According to B2GP-PLYP-D3(BJ)//ωB97X-D3(BJ), the gas-phase dissociative electron attachment e⁻ + Sn(OMe) → Sn + OCH3⁻ (remark: not checked against measurements; an atom's spin-orbit lowering may be too small) has a thermodynamic energy threshold E$_{thr}$ at 0 K of 1.69 eV.
According to PBEsol ΔSCF on r2SCAN+rVV10 geometries, an O atom (in C3H11HfO6Ti; bonded to C, Ti and Hf) of the adsorbed product of the step Hf-O-H* + Ti(OMe)4 → Hf-O-Ti(OMe)3* + MeOH (earlier: HfCl4 binds at O-H and loses Cl as HCl, then H2O replaces the grafted group's Cl with OH, releasing HCl (three times)) on α-cristobalite SiO2(101) with 4.9 single silanols per nm² (coverage 0.61 per nm²) (remark: not checked against measurements; the product may have lower forms) has a core-level O 1s binding-energy shift (relative to O bonded to C and Ti in gaseous Ti(OMe)4) of 1.13 eV.